Simulation summary

| crystal | case | theory | remark | initial-state O 1s binding-energy shift (relative to its element's mean in the defect-free film) [eV] | initial-state O 1s binding-energy shift (relative to the same atom without the defect) [eV] |
|---|---|---|---|---|---|
| low-density a-InGaZnO4 (ρ = 4.75 g/cm³) | O atom (bonded to 2 In and 1 Ga; 3.48 Å from the defect) at an O vacancy holding one H (charge +1; as H on metal; the missing O was bonded to 2 In and 1 Ga; nearest metals Ga at 1.8 Å, In at 2.3 Å, In at 2.7 Å, Zn at 3.2 Å and In at 3.5 Å) | r2SCAN | not checked against measurements; a learned potential made the glass; without the cell's charged background, about 0.2 eV higher per unit of positive charge; with the core hole its sign may differ | -0.05 | 0.12 |